{"formula": "orthorhombic potassium hydrogen cyanamide (CHKN₂)", "sg": "P2₁2₁2₁, orthorhombic", "case": "(001)-oriented surface, H-terminated, with CNH beneath, from the bulk band edges", "xc": "HSE06", "E_vac − E_VBM [eV]": 5.55}